| compound | space group | case | theory | remark | result | experiment |
|---|---|---|---|---|---|---|
| perovskite KTaO3 | - | Pb replacing K (PbK), 25% Pb substitution | r2SCAN | doubtful: the moment doesn't fit the electron count, so bands are partly filled on this k-mesh | calculated widest gap near the Fermi level 2.757 eV; calculated gap between filled and empty levels 0.000 eV | KTaO3 (Pm-3m): band gap = 3.5 eV (n-type) |
| NbW2CN2 | P3m1, no. 156 | - | PBE | - | lattice constant a 2.925 Å; lattice constant c 8.625 Å | - |
| BiPTa2O4S4 | Cm, no. 8 | - | HSE06 | - | calculated band gap 3.02 eV | - |
| Ti3IrSi4 | Pm, no. 6 | neutral Ti vacancy defect (VTi) (site 2 of 3), 32 atoms per supercell, pure elements as reference | PBEsol | - | defect formation energy 1.64 eV | - |